At the ωB97M-V/SMD//B3LYP-D4 level, the aqueous-phase reaction of H3PO4 with GeF2(OH)(OSiH3) to form P(O)(OH)2(OGeF2(OH)) and SiH3(OH) (undissociated molecules at 1 mol/L in pure water, no explicit solvent) (remark: checked against only a few measurements) shows a ΔG_rxn at 25 °C of 15.4 kJ mol⁻¹ and an E_el(products) − E_el(reactants) of 12.1 kJ mol⁻¹.